formula, space group, case, method, remark, result
SnTe, Pm-3m, at 8 GPa, HSEsol, -, mean density of states in a window of roughly ±0.2 eV centred on EF 0.539 states/eV per atom; ⟨vF⟩ 10.90 10⁵ m/s
Nb5Au, C2/m, -, PBEsol, -, mean density of states in a window of roughly ±0.2 eV centred on EF 0.937 states/eV per atom
Mg5Zn, Amm2, -, r2SCAN, -, mean density of states in a window of roughly ±0.2 eV centred on EF 0.316 states/eV per atom
trizinc diantimonide, P-3m1, -, r2SCAN, -, mean density of states in a window of roughly ±0.2 eV centred on EF 0.275 states/eV per atom; ΔE relative to C2/m 85.68 meV/atom
LaZn2GaAl, Imm2, at 4 GPa, AM05, -, mean density of states in a window of roughly ±0.2 eV centred on EF 0.284 states/eV per atom
ZrFe2B4, Immm, -, BEEF-vdW, -, mean density of states in a window of roughly ±0.2 eV centred on EF 0.626 states/eV per atom; spin polarization near the Fermi level -60.52 %; highest spin magnetic moment among all atomic sites 1.230 Bohr magnetons
Cr2FePtNi2, P4mm, -, PBEsol, -, mean density of states in a window of roughly ±0.2 eV centred on EF 1.103 states/eV per atom; spin polarization near the Fermi level -5.28 %; highest spin magnetic moment among all atomic sites 2.555 Bohr magnetons
BaInP, P63/mmc, at the lattice parameters of BaAgP, optPBE-vdW, -, mean density of states in a window of roughly ±0.2 eV centred on EF 0.396 states/eV per atom
mercury telluride, P63/mmc, pressurized to 1 GPa, vdW-DF2, -, mean density of states in a window of roughly ±0.2 eV centred on EF 0.671 states/eV per atom
TaNbS, P4mm, -, rVV10, -, mean density of states in a window of roughly ±0.2 eV centred on EF 0.624 states/eV per atom
PtPdSi4, R-3m, -, SCAN+rVV10, -, mean density of states in a window of roughly ±0.2 eV centred on EF 0.302 states/eV per atom
Pt5Au, Cmmm, on the lattice of Pt5Ni, BEEF-vdW, -, mean density of states in a window of roughly ±0.2 eV centred on EF 1.367 states/eV per atom
RhAl5Ir3, Imm2, -, EV93, -, mean density of states in a window of roughly ±0.2 eV centred on EF 0.411 states/eV per atom
Ti4GaC2S, P-6m2, -, LDA+U, -, mean density of states in a window of roughly ±0.2 eV centred on EF 0.291 states/eV per atom
MnFeCo2Ni4, Pmm2, -4.5% isotropic strain within the (001) plane, LDA, -, mean density of states in a window of roughly ±0.2 eV centred on EF 1.167 states/eV per atom; spin polarization near the Fermi level -10.98 %; highest spin magnetic moment among all atomic sites 2.946 Bohr magnetons
Ta2AgCo3Ni2, Cmmm, -, PBEsol, -, mean density of states in a window of roughly ±0.2 eV centred on EF 0.336 states/eV per atom; Hill-averaged shear modulus GH 114.0 GPa; modulus of elasticity (Hill average) 293.9 GPa; Poisson's ratio from the Hill-averaged bulk and shear moduli 0.290; longitudinal sound velocity vl (polycrystalline) 5.508 km/s; polycrystalline transverse sound velocity 2.998 km/s
Ru2NiAl, Fm-3m, +0.5% isotropic strain within the (001) plane, optPBE-vdW, -, mean density of states in a window of roughly ±0.2 eV centred on EF 1.198 states/eV per atom; ⟨vF⟩ 2.607 10⁵ m/s; elastic strain energy 0.381 meV/atom; mean in-plane normal stress in the tension-positive convention 1.015 GPa
Hf2TaV3C4, P-3m1, on the lattice of Ti2TaV3C4, HSE06, -, mean density of states in a window of roughly ±0.2 eV centred on EF 0.279 states/eV per atom; spin polarization near the Fermi level 16.49 %; highest spin magnetic moment among all atomic sites 1.118 Bohr magnetons
TlFeSe2, C2/m, -, v2-sregTM, not the ground state; doubtful, mean density of states in a window of roughly ±0.2 eV centred on EF 0.683 states/eV per atom
CuZnAs, P63mc, -1.5% isotropic strain within the (11-20) plane, r2SCAN, -, mean density of states in a window of roughly ±0.2 eV centred on EF 0.047 states/eV per atom; elastic strain energy 3.532 meV/atom; mean in-plane normal stress in the tension-positive convention -2.127 GPa
Ta4Ru, I4/m, -, HSE06, -, mean density of states in a window of roughly ±0.2 eV centred on EF 0.483 states/eV per atom; Hill-averaged shear modulus GH 87.96 GPa; modulus of elasticity (Hill average) 234.6 GPa; elastic stiffness constant C11 327.7 GPa; elastic stiffness constant C12 173.9 GPa; elastic stiffness constant C13 189.2 GPa
Au5NiSb, P4/mmm, -, r2SCAN, -, mean density of states in a window of roughly ±0.2 eV centred on EF 0.508 states/eV per atom; Hill-averaged shear modulus GH 21.86 GPa; modulus of elasticity (Hill average) 61.75 GPa; elastic stiffness constant C11 136.6 GPa; elastic stiffness constant C12 102.1 GPa; elastic stiffness constant C13 109.8 GPa
hexagonal ZrO, P-62m, at 10 GPa, r2SCAN, -, mean density of states in a window of roughly ±0.2 eV centred on EF 0.026 states/eV per atom
CSi4, I41/amd, -, r2SCAN+SOC, -, mean density of states in a window of roughly ±0.2 eV centred on EF 0.083 states/eV per atom